Computed values

Calculations on the reaction AlI3* → AlI2* + I* on Al/Sc-terminated Al3Sc(111) precovered with 2.5 Me-amd per nm² (2.03 nm² cell, Me-amd: N,N'-dimethylacetamidinate) with rev-vdW-DF2 yield a r(Al···I) of the scissile bond in the transition structure of 3.26 Å, an abs(ν_imag) at the TS, rigid slab of 23 cm-1, a net Bader charge of the adsorbate at the transition state of -1.26 e and a ZPE correction to Ea,fwd of -0.01 eV.